Calculated properties

At the ωB97M-V/SMD//B3LYP-D4 with no outer waters level, [Ca(C$_{6}$H$_{5}$O$_{2}$)(H$_{2}$O)$_{5}$]⁺(aq) (pentagonal bipyramidal, singlet, ligand bound by 1 phenolic O and 1 phenolic OH, protonated at coordinated phenolic O; ligand, in any protonation state: catecholate) shows a WBI(Ca–O), ligand phenolic group of 0.07, a Wiberg bond order from Ca to the ligand's phenolic OH of 0.05, a lowest Wiberg index between calcium and an aqua ligand of 0.05 and a maximum calcium–water bond order (Wiberg) of 0.07.